{"compound": "MnPd2", "space_group": "C2/m", "method": "AM05", "net spin moment [μB per atom]": 0.00}
{"compound": "Ba3EuTi4O10", "space_group": "I4/mmm", "method": "r²SCAN+SOC", "net spin moment [μB per atom]": 0.34}
{"compound": "Si2H4O2SSe", "space_group": "Pc, no. 7", "method": "rVV10", "atomic volume [Å³/atom]": 14.8}
{"compound": "Sr2UCu2S5", "space_group": "C2/m", "method": "MVS", "largest on-site spin moment [Bohr magnetons]": 2.133}
{"compound": "CaCu4SbAs", "space_group": "Cmmm, no. 65", "system": "at 6 GPa", "method": "r2SCAN meta-GGA", "reflectance (589 nm) [%]": 50.91, "optical constant n at 589 nm": 3.688, "optical extinction coefficient at a wavelength of 589 nm": 2.841, "optical constant n at 193 nm": 1.582, "optical extinction coefficient at a wavelength of 193 nm": 1.935}
{"compound": "Sb4S3Se3", "system": "sheet, biaxially strained in plane by +4%", "method": "r2SCAN meta-GGA", "mean NN distance [Å]": 2.548, "thickness excluding van der Waals radii [Å]": 6.703, "minimum first-shell distance around Se [Å]": 2.639, "first-shell Se bond distance (max.) [Å]": 2.917}
{"compound": "CaBaP2Te3Se3", "space_group": "P1, no. 1", "method": "rev-vdW-DF2", "remark": "doubtful", "harmonic average of the effective mass of holes over crystal directions [m_e]": 0.591}
{"compound": "CaPb2S3", "space_group": "I4/mmm, no. 139", "method": "DFT (PBEsol)", "bulk modulus B_0 [GPa]": 60}